V_O–2H complex near the a-HfO2/a-SiO2 interface in model 2, 1.0 Å into the amorphous HfO2 from interface 1; HISS (remark: one site in one model; a lower structure may be missing; not checked against measurements); energy released on binding 2 free H atoms at constant charge +2 5.04 eV
H3PO4 attack on a MoO2(OH)-OMoO2OH cluster representing MoO3 with Mo–O bond rupture in aqueous medium, 1 further explicit water, etchant at 1 mol/L, a path on which the metal first binds the new group; r2SCAN-D4/SMD//B3LYP-D4 (remark: this method missed its lab check; includes the metal's uptake of water; the metal may hold too few waters; forms with a further bridge, which can be much lower, were left out); Gibbs free energy of the first transition state (Mo-O bond formation) relative to the separated reactants at 25 °C -5.9 kJ mol⁻¹; free energy at 25 °C of the intermediate with the bond unbroken and a new non-aqua ligand on the metal centre, relative to the isolated reactants -17.3 kJ mol⁻¹; Gibbs free energy of TS2 (Mo–O bond cleavage with H transfer) relative to the separated reactants at 25 °C 5.1 kJ mol⁻¹; G_rel of the product complex (25 °C, reference: infinitely separated reactants) 11.2 kJ mol⁻¹
monoclinic HfO2 (-111) surface after fluorination (18.3 × 10¹⁴ F atoms/cm²), N atom (bonded to 2 C and Ta, and to Hf of the surface; N-C 1.49 Å, N-Ta 2.08 Å, N-surface Hf 2.36 Å) of intact adsorbed Ta(NMe2)5, coverage 0.76 per nm²; r2SCAN ΔSCF on r2SCAN+rVV10 geometries (remark: not checked against measurements; the surface is metastable, as it has a lower form; a bond of the surface opens); N 1s core-level shift vs. N bonded to 2 C and Ta in gas-phase Ta(NMe2)5, averaged over 5 such atoms 3.46 eV; initial-state part of the N 1s shift relative to N bonded to 2 C and Ta in gaseous Ta(NMe2)5, a mean over 5 such atoms 4.33 eV; screening part of the nitrogen 1s chemical shift, ref. N bound to 2 C and Ta in gaseous PDMAT, averaged over 5 such atoms -0.87 eV
surface step SiH4* + I* → SiH3* + HI* on the Si-terminated (112) surface of tetragonal MoSi2 with 5.6 pre-adsorbed I per nm², 1.24 nm² cell; harmonic transition-state theory on optB88-vdW//rev-vdW-DF2 (remark: the same calculation in rev-vdW-DF2 missed its lab check on clean surfaces' barriers; the surface itself rearranges; the search may have missed a lower arrangement of the layer); lg(k_rev/s⁻¹) at 300 °C, site-normalised, unit coverages 4.6
MgF2(110) facet, reaction Mg* + 2 F* + PEt3(g) → Mg vacancy + MgF2(PEt3)(g) at a top Mg atom (originally bonded to 5 F), 1.58 nm² cell; HSE06-D3(BJ)//r2SCAN+rVV10 (remark: not checked against measurements); overall reaction energy, normalised to the number of atoms removed 4.69 eV
fluorine-doped silicate glass (SiOF) with 7 at% F (Si36F8O68 supercell), one Xe atom, at one cell's bottleneck, in a ring of 10 Si and 10 O atoms, centred 1.55 Å from the nearest atom of the undisturbed glass, closest contact Xe to F 2.80 Å; transition-state theory on r2SCAN+rVV10 (remark: not checked against measurements; the glass is a bond-switching model; uncertain by an order of magnitude or more; a real film may be far more permeable); log₁₀[P/(mol m⁻¹ s⁻¹ Pa⁻¹)] (that cell, dilute gas, 25 °C) -50.6; log₁₀[P/(mol m⁻¹ s⁻¹ Pa⁻¹)] (that cell, dilute gas, 200 °C) -37.3; log₁₀[P/(mol m⁻¹ s⁻¹ Pa⁻¹)] (that cell, dilute gas, 400 °C) -30.5; log₁₀[P/(mol m⁻¹ s⁻¹ Pa⁻¹)] (that cell, dilute gas, 900 °C) -23.6
zircon-type ZrSiO4, N_O–P_Si, charge -1, spin 1/2, about C1 symmetry, nucleus: O with 1 Si at 1.61 Å and 2 Zr at 2.19 to 2.21 Å, 2.21 Å from the atom with the most spin; HSE (remark: this charge is never the stable one); isotropic hyperfine interaction with the oxygen-17 nucleus 6.35 MHz; ¹⁷O dipolar hyperfine coupling T (A∥ = a_iso + 2T) -1.66 MHz; local spin population from Voronoi analysis 0.040 electrons; s contribution to the site's PAW-sphere spin magnetisation -0.001 electrons; p-orbital spin population in the atom's PAW sphere 0.001 electrons
otherwise clean Si(001)-2×1, with its top layer of Ge, band of the scissor of SiH2 bonded to two Ge (one mode per cell) at the reacting site before the step SiH2* → SiH* + H* (bridging neighbouring atoms of two dimers in one row (Ge and Ge)), 2.4 nm² cell; rev-vdW-DF2; harmonic wavenumber 875 cm^-1
fcc Ir, Σ5 (210)[001] symmetric tilt GB, pulled along its normal at 0 K with the lateral lattice held, 30-site bicrystal 3.9 Å across at its narrowest with boundaries 13 Å apart; r²SCAN (remark: not checked against measurements; less sure, as a step didn't converge; the boundary gave way in part first, so it may depend much on the loading steps); relative ideal tensile strength change compared with the pristine crystal tensioned along the same axis in its primitive cell -33.5 %
a-InGaZnO (In:Ga:Zn = 1:3:6), O atom (bonded to 2 Ga and 1 Zn; to 1 Ga and 2 Zn without the defect; 2.52 Å from the defect) at an O vacancy with one H 2.9 Å away (charge -1; as H on metal; the missing O was bonded to 1 Ga and 3 Zn; the metals nearest to the vacant site are Zn at 1.7 Å, Ga at 1.7 Å, Zn at 1.7 Å, Zn at 2.6 Å and Zn at 2.9 Å); r²SCAN (remark: not checked against measurements; a learned potential made the glass; metals trap two of the electrons, and in HSE06 such forms are almost never as stable as charge +1; without the cell's charged background, about 0.2 eV higher per unit of positive charge; with the core hole its sign may differ); O 1s XPS binding energy shift (initial-state approximation) referenced to the mean of all O sites in the defect-free film -0.28 eV; initial-state oxygen 1s core-electron binding energy minus that of the same atom without the defect -0.48 eV
the reaction Ru(cymene)(chd)* + O* → Ru(cyclo[CH2CHCHCHCHCH])(cymene)* + OH* on Ru(0001) precovered with 7.5 O per nm², 1.59 nm² cell, chd: 1,3-cyclohexadiene, cymene: p-cymene; optB88-vdW//rev-vdW-DF2 (remark: the same calculation in rev-vdW-DF2 missed its lab check on clean surfaces' barriers; it binds differently on the clean surface; the clean surface's cell may differ in width); TS energy shift, covered minus clean surface, gas-referenced -0.14 eV
α-quartz silicon(IV) oxide, Ga_Si–Zr_Si, net spin 1 μB at charge 0 and 0 μB at charge -1; r²SCAN (remark: the pair isn't bound at some charges); offset ΔQ of the potential energy curve minima for charge states 0 and -1 3.79 amu^½ Å; maximum ionic displacement between the 0 and -1 charge states 0.41 Å
gaseous Si(O)H(OH), name: hydrido(hydroxo)oxosilicon; binary-encounter-Bethe (BEB) theory on G0W0 levels//ωB97X-D3(BJ) (remark: not checked against measurements); total electron-impact ionization cross section at 12 eV 0.0831 Å²; total electron-impact ionization cross section at 15 eV 0.651 Å²; total electron-impact ionization cross section at 20 eV 2.04 Å²; total electron-impact ionization cross section at 30 eV 4.17 Å²; total electron-impact ionization cross section at 50 eV 6.12 Å²; total electron-impact ionization cross section at 70 eV 6.70 Å²
freestanding (001)-oriented ZrO2 thin film 6 cation layers thick, cut from the ferroelectric orthorhombic Pca2_1 phase, polar axis c, with 1 × (F⁻ added on the positive face and O replaced by F on the negative face) per 27 Å² cell; r2SCAN+rVV10 (remark: not checked against measurements; rough, as the bare film leaves this phase); ΔE_rxn per surface charge pair for bare slab + HF → modified slab + H2O -1.760 eV
adsorbed TiCl4 on the Si-terminated (111) surface of C54-phase TiSi2 at a CH3 precoverage of 8.8 nm⁻², 1.36 nm² cell; optB88-vdW//rev-vdW-DF2 (remark: the same calculation in rev-vdW-DF2 missed its lab check on clean surfaces; the surface itself rearranges; an adsorbed state may be short-lived; may include a further rebuilding of the surface); adsorption energy, with more negative values meaning stronger binding -0.68 eV
the reaction AlCpI2* → AlCpI* + I* on Al/Cu-terminated θ-CuAl2(101); rev-vdW-DF2 (remark: this method puts whole depositions too far uphill); ΔrE for separately adsorbed species 0.03 eV
amorphous Ga-Zn mixed oxide with a molar Ga-to-Zn ratio of 1:1, O atom (neighbours Ga at 1.87 Å (which has 5 O), Zn at 1.94 Å (4 O), Ga at 2.07 Å (5 O), Zn at 2.21 Å (5 O)), defect-free, quenched sample 8, 1 eV broadening, energy scale calibrated to ZnO's measured peak; r2SCAN with half a core hole (remark: not checked against measurements; a learned potential made the glass); X-ray absorption cross-section σ at O K-edge peak 1 of 4 1.07 Mb; O K-edge XAS intensity at the top of peak 2 of 4 (as a cross section) 0.80 Mb; O K-edge absorption cross section at the 3rd of 4 peaks 1.02 Mb; peak absorption cross section σ_peak at the oxygen K edge (4th peak out of 4) 0.53 Mb
As dangling bond backed by one each of As, Ga and In, with an S atom added, near the interface of Al2O3 on As-terminated In0.5Ga0.5As(001), 0.9 Å into the In0.5Ga0.5As from interface 1, the upper As-terminated (001) face of In0.5Ga0.5As against Al2O3; HISS (remark: one site in one model; the site was built around H, so may be tight; a lower structure may be missing; the passivant also bonds to other atoms; includes a wider rearrangement of the stack; not checked against measurements); sulfur binding energy (positive when bound, relative to the free atom) for a charge-conserving reaction at q = +1 3.50 eV
[MoO2(C2O4)(OH)(H2O)]⁻ + C2H2O4 = [MoO2(C2H2O4)(C2O4)(OH)]⁻ + H2O (aqueous), ligand, in any protonation state: oxalate; DLPNO-CCSD(T)/CBS//B3LYP-D4 plus ωB97M-V/SMD solvation with no outer waters (remark: not checked against measurements, and ωB97M-V/SMD's mean absolute error on binding constants is 9.3 log units); log10(Keq) at T = 25 °C -1.4
a-InGaZnO (In:Ga:Zn = 2:1:3), O atom (of a hydroxyl; neighbours In at 2.16 Å (which has 6 O), In at 2.20 Å (6 O), In at 2.36 Å (6 O); H at 0.975 Å; 0.98 Å from the defect) at interstitial H (charge +1; as a hydroxyl; nearest metals In at 2.5 Å, Zn at 2.6 Å, In at 2.6 Å, Zn at 2.7 Å and Zn at 2.8 Å), 1 eV broadening, energy scale calibrated to ZnO's measured peak; r2SCAN with half a core hole (remark: such values missed their lab check; a learned potential made the glass); oxygen K-edge XAS onset (0.25 Mb cross-section threshold) 533.49 eV; absorption-weighted mean photon energy ⟨E⟩ at the O K edge from 528 to 548 eV 539.86 eV; energy position of peak 1 of 3 in the O K-edge X-ray absorption near-edge structure 535.6 eV; O K-edge absorption peak energy (2nd of 3 peaks) 537.6 eV; O K-edge XAS peak energy E_peak (3rd of 3) 540.2 eV
amorphous Ga-Zn mixed oxide with a molar Ga-to-Zn ratio of 1:5, Zn atom (bonded to 4 O; 2.99 Å from the defect) at an O vacancy (charge +2; the missing O was bonded to 1 Ga and 2 Zn; nearest metals Zn at 2.0 Å, Zn at 2.7 Å, Ga at 2.7 Å, Zn at 2.8 Å and Zn at 3.0 Å); HSE06 on r2SCAN geometries (remark: such values missed their lab check; a learned potential made the glass; includes a lasting rearrangement of the glass; the sign means little, as η is near 1); C_Q(⁶⁷Zn) -11.4 MHz
amorphous GeS2, reaction Ge-S + H2S → Ge-SH + H-S of one molecule with one Ge-S bond, at one 2.15 Å bond picked for a low transition state, with the attacked Ge bonded to 3 S, and the leaving S to 2 Ge at an angle of 105° to the bond; r2SCAN on r2SCAN+rVV10 geometries (remark: not checked against measurements; a learned potential made the glass); ΔE(free molecule + empty glass → pre-reaction complex) -0.81 eV
Mo((CH3)3CN)2Cl2* → Mo((CH3)3CN)Cl2* + (CH3)3CN* on Mo(110) with 11.4 Si nm⁻² preadsorbed, 1.75 nm² cell; harmonic transition-state theory on rev-vdW-DF2 (remark: this method missed its lab check on clean surfaces' barriers; the barrier may be too high, as the path starts above the reactants' lowest state; the surface itself rearranges; may be too fast, as any rise to the separated fragments isn't counted); base-10 logarithm of the reactive sticking coefficient at 300 °C 0.0
HfFI3···HF precursor complex on the gas-phase protolysis pathway to HfF2I2 + HI, singlet; ωB97M-V//ωB97X-D3(BJ) (remark: not checked against measurements); enthalpy at 298 K with respect to the infinitely separated reactants -31.4 kJ mol⁻¹
Si0.25Ge0.75(001)-2×1 (clean), band of the scissor of SiH2 bonded to C and Si (one mode per cell) at the reacting site after the step SiH3CH3(g) → SiH2CH3* + H* (at the two atoms of one dimer (bare Si and bare Si)), 2.5 nm² cell; GGA-PBEsol (remark: not checked against measurements; the product may have lower forms; rough, from few k-points); IR intensity per cell summed over both in-plane directions 85 km/mol
amorphous In-Ga-Zn oxide (In:Ga:Zn = 5:1:6), O atom (bonded to 2 In and 1 Zn; 3.93 Å from the defect) at an O vacancy holding two H (charge 0; as two H on metals; the missing O was bonded to 4 Zn; nearest metals Zn at 1.9 Å, Zn at 1.9 Å, Zn at 1.9 Å, Zn at 2.2 Å and Ga at 3.5 Å); LAK on r2SCAN geometries (remark: such values missed their lab check; a learned potential made the glass); C_Q(¹⁷O) 3.85 MHz
shorted metal-ferroelectric-metal structure of Pca2_1 ZrO2(001) with Mo(110) as top and bottom electrodes, 8 cation planes thick, bcc Mo strained to fit the film, abrupt single-domain model, polarization counted from cubic fluorite, with 1/2 O removed and 1/2 N added for each outermost cation at its top interface, polarized toward the top interface; RPBE on r2SCAN+rVV10 geometries (remark: the same calculation in HSE06 missed its lab check); Φn (P pointing away from the interface) 1.17 eV; n-type Schottky barrier with polarisation pointing towards the interface 0.54 eV; Φp (P pointing away from the interface) 2.80 eV; EF − EV at the interface that the polarisation points towards 3.43 eV
amorphous In-Ga mixed oxide with a molar In-to-Ga ratio of 2:1, In atom (bonded to 7 O; 3.79 Å from the defect) at an O vacancy holding two H (charge 0; as two H on metals; the missing O was bonded to 2 In and 2 Ga; nearest metals In at 1.9 Å, Ga at 2.1 Å, In at 2.1 Å, Ga at 2.9 Å and Ga at 3.4 Å); LAK on r2SCAN geometries (remark: such values missed their lab check, which had only other elements; a learned potential made the glass; includes a lasting rearrangement of the glass); C_Q (e²qQ/h) of ¹¹⁵In -204 MHz
cubic boron nitride, point defect B_i, net spin 0 μB at charge +1 and 1 μB at charge 0, in a metastable form at charge +1; r²SCAN (remark: the carrier changes its orbital on the way; one vibration describes it poorly; from an extrapolated curve; such barriers missed their lab check, and real ones can be far lower); classical electron capture barrier at charge +1 from the configuration coordinate diagram 0.11 eV; Eb,p (classical, CC diagram, q = 0 before capture) 0.54 eV
bixbyite In2O3 in Ia-3, Al on In's site next to Zn on In's site, charge -1, on the In site with 6 O at 2.18 Å and the In site with 6 O at 2.13 to 2.23 Å; r²SCAN (remark: such values missed their lab check); initial-state O 1s core-level shift ΔEB with respect to the perfect crystal for the atom at 1.3 Å from the defect centre -0.92 eV; initial-state O 1s core-level shift ΔEB with respect to the perfect crystal for the atom at 1.4 Å from the defect centre -1.00 eV; initial-state O 1s core-level shift ΔEB with respect to the perfect crystal for the atom at 2.5 Å from the defect centre -0.58 eV; O 1s binding-energy shift from the defect-free crystal in the initial-state approximation (average of 2 atoms 2.7 Å from the defect center) -0.54 eV; initial-state O 1s core-level shift ΔEB with respect to the perfect crystal for the atom at 2.8 Å from the defect centre -0.55 eV; initial-state O 1s core-level shift ΔEB with respect to the perfect crystal for the atom at 3.1 Å from the defect centre -0.59 eV
wurtzite GaN in P63mc, interstitial Au, charge +1, atom: Au with 2 N at 1.97 to 2.04 Å and 4 Ga at 2.26 to 2.73 Å, part of the defect; r2SCAN ΔSCF (remark: such values missed their lab check, which had only other elements; the frozen core may make Au's shifts too large); Au 4f binding energy minus that of gold substituting for gallium in charge state -2 3.85 eV; initial-state component of the Au 4f XPS chemical shift, referenced to gold substituting for gallium in the -2 charge state 3.88 eV; final-state screening term in ΔEB(Au 4f) relative to Au_Ga(q = -2) -0.03 eV
Co(CH2CHCH2)(CO)3(ads) on (Co,Si)-terminated CoSi(100) with N(CH3)2(ads) already present at 2.6 nm⁻², 1.56 nm² cell; RPBE//rev-vdW-DF2 (remark: the same calculation in rev-vdW-DF2 missed its lab check on clean surfaces; an adsorbed state may be short-lived); adsorption energy, with more negative values meaning stronger binding 0.61 eV; ΔΔE_ads vs. clean surface (positive = weaker binding) 0.78 eV